First-principles data

r²SCAN on r²SCAN+rVV10 geometries gives an unsupported (011) nanosheet comprising 8 cationic layers of orthorhombic Pca21-ZrO2 (polar axis c, with 3 HF taken up on each face per 38 Å² cell) (remark: not checked against measurements) an energy of the parent bulk crystal relative to the bulk monoclinic (P21/c) phase of 50.0 meV per cation. LDA on r²SCAN+rVV10 geometries predicts that a substrate-free HfO2 film 6 cation layers thick, cut parallel to the (110) plane of the tetragonal P42/nmc crystal (indexed on a 3.6 × 3.6 × 5.2 Å cell, with 2 HF taken up on each face per 26 Å² cell) (remark: not checked against measurements) has an energy of the parent bulk crystal relative to the bulk monoclinic (P21/c) phase of 114.6 meV per cation. LDA on r²SCAN+rVV10 geometries predicts that an unsupported (101) nanosheet comprising 8 cationic layers of orthorhombic Pca21-Hf0.5Zr0.5O2 (polar axis c, Hf and Zr in alternate planes, bare) (remark: not checked against measurements) has an energy of the parent bulk crystal relative to the bulk monoclinic (P21/c) phase of 43.3 meV per cation and an E_vac at the face with positive polarisation charge referenced to E_vac at the face with negative polarisation charge of -1.95 eV.